Computed values

[GGA-PBEsol] In3Al2As2Sb3 (space group R3m): formation energy = -0.11 eV per atom
[DFT-LDA] ScGaMgO4 (space group R3m): formation energy = -2.95 eV per atom
[r²SCAN] NbSn3S5Se3 (space group Cm): formation energy = -0.57 eV per atom
[PET-OMat-S (machine-learned potential)] TiVWCo9 (space group R3m): formation energy = -0.18 eV per atom
[BEEF-vdW] FeMn (space group R-3m) (remark: not the ground state; doubtful): formation energy = 0.16 eV per atom
[OFR2] CsKH2Br4 (space group I422): formation energy = -1.20 eV per atom
[HSE] TiBiO3 (space group Pm-3m) (remark: doubtful: it includes the strain energy of another functional's geometry): formation energy = -1.92 eV per atom
[r²SCAN] Sc2S2Te (space group Immm): formation energy = -1.96 eV per atom
[optB88-vdW] La2NiZn3 (space group Pmm2): formation energy = -0.39 eV per atom
[RPA@PBEsol] NbNi7 (space group Fm-3m) (remark: doubtful: it includes the strain energy of another functional's geometry): formation energy = -0.05 eV per atom
[DFT-LDA] Tl2CuAuI6 (space group I4/mmm) (remark: doubtful: it includes the strain energy of another functional's geometry): formation energy = -0.46 eV per atom
[LAK] Co2V2Se3S3 (space group Pm) (remark: doubtful: it includes the strain energy of another functional's geometry): formation energy = -0.59 eV per atom
[GGA-PBEsol] NbCu2Co (space group P4/mmm): formation energy = 0.14 eV per atom
[HSE] SrCu2NiF8 (space group P2/m) (remark: not the ground state; doubtful: it includes the strain energy of another functional's geometry): formation energy = -2.48 eV per atom
[mBEEF] MnRuBr6 (space group C2/m) (remark: doubtful: it includes the strain energy of another functional's geometry): formation energy = -0.65 eV per atom
[GGA-PBEsol] SrBaSb (space group I4/mmm): formation energy = -0.86 eV per atom
[mBEEF] K2SrCd2Te4 (space group C2/m) (remark: doubtful: it includes the strain energy of another functional's geometry): formation energy = -1.11 eV per atom
[AM05] Na2InAlSe4 (space group I-4): formation energy = -0.88 eV per atom
[DFT-LDA] Hf2Sn3S4Se6 (space group P3m1) (remark: doubtful: it includes the strain energy of another functional's geometry): formation energy = -0.87 eV per atom
[AM05] W5Te8 (space group C2/m): formation energy = 0.18 eV per atom
[WC] Ba2SnO2Te2 (space group P21/m) (remark: doubtful: it includes the strain energy of another functional's geometry): formation energy = -1.71 eV per atom
[HSE] CsCdBiBr6 (space group P-31c): formation energy = -1.21 eV per atom
[GGA-PBEsol] MnCoSn (space group Cmcm): formation energy = 0.02 eV per atom
[MACE-MPA-0 (machine-learned potential)] CrFe3N4 (space group Pc): formation energy = -0.17 eV per atom